{"compound": "a 2-atom Sb cluster on monolayer MoS2", "system": "unreacted with the surface", "method": "r2SCAN+rVV10", "remark": "this method missed its lab check", "energy of the heaped or upright form less the flat-lying form [eV]": 0.06}